First-principles data

r²SCAN predicts that Nb_i diffusion in Pd2Si in P-62m, no. 189 has a QTAIM (Bader) net atomic charge of Nb at the saddle point of 1.23 e, a m_Nb at the TS of 0 μ_B, a V_rel (saddle point) of 31.4 Å^3, a shortest Nb–Si separation in the transition-state geometry of 2.45 Å and a shortest Nb–Pd separation in the transition-state geometry of 2.49 Å.